Computed values

## HfTiN2 in P4/mmm, (110) surface, 8.8 Å film
PBEsol results
work function: 2.39 eV

## 2H-SnS₂ in P3̄m1, 2D form, 2 layers
LDA results
ionization potential: 6.85 eV
measured: SnS2 (P-3m1): ionisation energy 6.44 eV (single crystal, 300 K, slight surface contamination, possible band bending, XPS)

## tetragonal BaFe₂As₂(101) slab in I4/mmm, 7.5 Å film
PBEsol results
remark: doubtful
surface energy: 1.21 J/m²

## hexagonal Mg₂PtSi in P6₃/mmc, neutral missing Mg atom (VMg), 32-atom cell
LDA results
density of states within about 0.4 eV of the Fermi level: 0.204 states/eV per atom